First-principles data

Task: estimate the SOGGA11 result for the Ti-Cr compound Ti3Cr2 in R-3m, #166 (on the lattice of Ti3Mo2).
Answer: near-Fermi-level density of states (DOS, window half-width ≈ 0.2 eV) 1.041 states/eV per atom

Task: estimate the rev-vdW-DF2 result for TaTi2S4Se2 in P3m1 (on the lattice of TaHf2S4Se2).
Answer: near-Fermi-level density of states (DOS, window half-width ≈ 0.2 eV) 0.760 states/eV per atom

Q: What does rMS-RPBEl give for the W-Co-Cu compound WCoCu4 in F-43m, #216?
A: The near-Fermi-level density of states (DOS, window half-width ≈ 0.2 eV) is 0.367 states/eV per atom, the spin polarisation of the electronic states near the Fermi level is 12.17 % and the max. atomic spin moment ms is 1.473 μB.

Q: What does DFT-PBEsol give for the Co-Ni-Cu-Al compound Co2NiCuAl4 in Amm2, #38?
A: The near-Fermi-level density of states (DOS, window half-width ≈ 0.2 eV) is 0.501 states/eV per atom, the shear modulus (VRH average) is 82.94 GPa, the VRH Young's modulus is 214.3 GPa, the Hill-averaged Poisson ratio is 0.292, the polycrystalline longitudinal sound velocity is 6.782 km s⁻¹ and the aggregate shear-wave velocity VS is 3.675 km s⁻¹.

Q: What does PBEsol+SOC give for β-hafnium metal?
A: The near-Fermi-level density of states (DOS, window half-width ≈ 0.2 eV) is 1.768 states/eV per atom and the avg. Fermi velocity vF is 4.050 10⁵ m/s.

Task: estimate the r2SCAN-L result for the Au-Cu-In compound Au2CuIn in I-4m2, #119.
Answer: near-Fermi-level density of states (DOS, window half-width ≈ 0.2 eV) 0.293 states/eV per atom and avg. Fermi velocity vF 10.74 10⁵ m/s

Q: What does DFT (LDA) give for the Mg-Zr-Co compound MgZr4Co5 in P4/mmm, #123 (remark: doubtful)?
A: The near-Fermi-level density of states (DOS, window half-width ≈ 0.2 eV) is 0.929 states/eV per atom and the max. atomic spin moment ms is 0.000 μB.

Task: estimate the DFT-PBEsol result for Ti4MoSi3 (titanium molybdenum silicide) in Cmmm, #65 (at 2 GPa).
Answer: near-Fermi-level density of states (DOS, window half-width ≈ 0.2 eV) 0.883 states/eV per atom